gas-phase reaction Hf(N(CH3)2)3Cp + cyclo[CH2SiH2CH2SiH2] → Hf(CH2SiH2CH2SiH2(cyclo[CHCHCHCHCH]))(N(CH3)2)3, second reactant: a molecular model of a carbosilane ring of two Si; surface modeled: a low-k organosilicate by ωB97M-V//ωB97X-D3(BJ) (remark: not checked against measurements; another of the model's groups binds in the highest saddle, which may lie too low) => enthalpy of the singlet transition state relative to the separated reactants at 298 K 194.1 kJ mol⁻¹
hexagonal elemental ruthenium (Ru) [P6_3/mmc], atomic I adsorbate on the (0001)-oriented surface, dense-packed B step with triangular microfacets, non-reconstructed (01-19) vicinal with an A-B-A-B step sequence and 10.5 Å mean step spacing, fcc-site I* at the step, bound to 2 Ru_edge and 1 Ru_terrace, one every 8.1 Å of step by RPBE on rescaled PBEsol geometries (remark: not checked against measurements) => relative energy ΔE with respect to the most favorable terrace site -0.20 eV
h-boron nitride [P6_3/mmc], nitrogen-site vacancy, net spin moment: 0 μB for charge +1, 1 μB for charge 0 by HISS (remark: such values missed their lab check) => luminescence band width at 0 K for capture of an electron by the defect with charge +1 0.39 eV, luminescence band width at 0 K for capture of a hole by the defect with charge 0 0.62 eV
polar orthorhombic (Pca21) HfO2 with Y on 6.25% of the cation sites and compensating vacancies on 1.56% of the O sites, (001) film at -3% biaxial strain, one quasi-random Hf30Y2O63 cell, lowest unconstrained path found for polarization reversal in 32 formula units by HSE06 on r2SCAN+rVV10 geometries => calculated bandgap (at the transition state) 5.04 eV
thermal ALD of CuAl on Al/Cu-terminated η2-CuAl(001) (axes b < c < a) from Cu(hfac)2, then Al(CH3)3, doses: 10 Pa for 2 s then 100 Pa for 10 s, with 5 s purges, hfac: hexafluoroacetylacetonate by a mean-field microkinetic model on RPBE//rev-vdW-DF2 (worse than guessing on published processes) (remark: this model missed its lab check; the precursor already loosens a ligand as it lands; the model has no sink for the precursor's carbon, so any that stays limits growth; saturation is unsure, as dense layers rebuild the surface; no growth of CuAl, with solid Al2O3 favoured; that may be false, as this functional puts deposition too far uphill; the co-reactant alone keeps depositing its own metal; not yet steady) => net growth per cycle (GPC) of Al at 400 °C 0.051 atoms/nm², net growth per cycle (GPC) of Cu at 400 °C 0.00 atoms/nm²
germanium (Ge), hydrogen interstitial defect, at the measured lattice, charge 0, spin 1/2, about D3d symmetry, nucleus: Ge with 4 Ge at 2.43 to 2.45 Å, 5.92 Å from the atom with the most spin, mean of 6 alike by DFT-HSE06 (remark: this charge is never the stable one; probably depends on the cell's size; the isotropic part lacks core polarization) => principal HFCC A(⁷³Ge), smallest in magnitude -18.5 MHz, germanium-73 hyperfine tensor eigenvalue with the middle absolute value -18.8 MHz, principal ⁷³Ge HFCC of greatest magnitude -20.0 MHz
atomic O adsorbed on Si-terminated tetragonal WSi2(112) precovered with 9.6 F per nm², 1.24 nm² cell by rev-vdW-DF2 (remark: the surface itself rearranges; may include a further rebuilding of the surface) => shortest adsorbate-to-substrate O–Si bond distance 1.68 Å
a single Co adatom on two layers of pseudomorphic Cu on Ir(111) by r2SCAN+rVV10 (remark: the added element's arrangement is assumed) => energy change for site exchange with a surface atom -0.232 eV